Simulation summary

## tetragonal ordered In0.5Al0.5P (No. 115), platinum-on-indium substitution (Pt_In)
DD-RSH-CAM results
highest stable charge: 1 e
lowest stable charge: -2 e

## WO3 (P21/c), Sr on W's site
DD-RSH-CAM results
remark: a further charge may be stable
highest stable charge: 4 e
lowest stable charge: -4 e

## tetragonal ordered Mg0.5Zn0.5Se (No. 115), antimony-on-magnesium substitution (Sb_Mg), atomically ordered alloy
r²SCAN+rVV10 with HSE06 band edges results
remark: a charge may not be stable
highest stable charge: 3 e

## GaAl3P4 (P-43m), Cu on Ga's site, an ordered alloy
DD-RSH-CAM results
remark: this method missed its lab check
highest stable charge: 0.00 e
lowest stable charge: -2 e

## Mg1 Se4 Zn3 (#215), B substituting for Zn, chemically ordered alloy
r²SCAN with HSE06 band edges results
remark: a charge may not be stable; a further charge may be stable; this method missed its lab check
highest stable charge: 1 e
lowest stable charge: -1 e

## stibnite antimony trisulfide (No. 62), indium-on-antimony substitution (In_Sb), 4c site, 5-fold coordinated by sulfur, average site–S distance 2.70 Å
HSE results
remark: a further charge may be stable
highest stable charge: 0.00 e
lowest stable charge: -2 e

## zircon-type hafnium silicate, potassium-on-silicon substitution (K_Si)
HSE results
highest stable charge: 3 e
lowest stable charge: -3 e

## zircon-type ZrSiO4, boron-on-silicon substitution (B_Si)
HSE results
remark: a charge may not be stable; the carriers may be the host's own; a further charge may be stable; not checked against measurements
highest stable charge: 2 e

## monoclinic BiSbTe3 (No. 10), silver interstitial (Ag_i), atomically ordered alloy
r²SCAN+rVV10 with HSE06 band edges results
remark: a lower state may be missing; this method missed its lab check
highest stable charge: 1 e
lowest stable charge: 0.00 e

## rhombohedral barium titanate, ruthenium-on-barium substitution (Ru_Ba)
HSE results
remark: a further charge may be stable
highest stable charge: 4 e

## zinc-blende gallium phosphide, niobium-on-gallium substitution (Nb_Ga)
HSE results
highest stable charge: 1 e
lowest stable charge: -1 e

## cubic ordered In0.25Al0.75P (No. 215), nitrogen interstitial (N_i), atomically ordered alloy
r²SCAN with HSE06 band edges results
remark: a lower state may be missing; a charge may not be stable
highest stable charge: 2 e

## tetragonal ordered AlSb0.5As0.5 (No. 115), fluorine-on-antimony substitution (F_Sb), atomically ordered alloy
DD-RSH-CAM results
remark: a charge may not be stable
highest stable charge: 2 e
lowest stable charge: 0.00 e

## gamma-InSe (R3m), interstitial Ni
HSE results
remark: a lower state may be missing; a further charge may be stable; this method missed its lab check
highest stable charge: 1 e
lowest stable charge: 0.00 e

## zinc-blende ZnS, palladium interstitial (Pd_i)
r²SCAN with HSE06 band edges results
remark: a lower state may be missing; a further charge may be stable; a charge may not be stable
highest stable charge: 2 e

## bixbyite lanthanum oxide, palladium interstitial (Pd_i)
DD-RSH-CAM results
remark: a further charge may be stable; a lower state may be missing; this method missed its lab check
highest stable charge: 4 e

## orthorhombic silicon carbodiimide nitride (No. 41), iron interstitial (Fe_i)
DD-RSH-CAM results
remark: a lower state may be missing; a charge may not be stable; the carriers may be the host's own; a further charge may be stable; this method missed its lab check
highest stable charge: 3 e
lowest stable charge: -4 e

## cubic ordered Ga0.875Al0.125As (No. 216), beryllium-on-gallium substitution (Be_Ga), chemically ordered alloy, 4a site, 4 As neighbors, mean bond length 2.46 Å
r²SCAN with HSE06 band edges results
remark: this method missed its lab check
highest stable charge: 0.00 e
lowest stable charge: -1 e

## cubic ordered Ga0.75Al0.25P (No. 215), iron interstitial (Fe_i), atomically ordered alloy
HSE results
remark: a lower state may be missing; this method missed its lab check
highest stable charge: 2 e
lowest stable charge: 0.00 e

## luzonite-type Ga0.75Al0.25As, oxygen-on-arsenic substitution (O_As), atomically ordered alloy
DD-RSH-CAM results
remark: a further charge may be stable; this method missed its lab check
highest stable charge: 1 e
lowest stable charge: -1 e

## rhombohedral Bi3SbTe6 (No. 166), nitrogen interstitial (N_i), atomically ordered alloy
HSE results
remark: a lower state may be missing; a further charge may be stable; this method missed its lab check
highest stable charge: 0.00 e
lowest stable charge: -1 e

## orthorhombic ordered Mg0.5Zn0.5O (No. 26), cobalt interstitial (Co_i), atomically ordered alloy
r²SCAN with HSE06 band edges results
remark: a lower state may be missing
highest stable charge: 3 e
lowest stable charge: 0.00 e

## rhombohedral bismuth telluride (No. 166), silver interstitial (Ag_i)
DD-RSH-CAM results
remark: a lower state may be missing; this method missed its lab check
highest stable charge: 1 e
lowest stable charge: 0.00 e

## ZnInGaO4 (R3m), Ca on Ga's site
HSE results
remark: a lower state may be missing; the carriers may be the host's own; a charge may not be stable; a further charge may be stable; not checked against measurements
highest stable charge: 1 e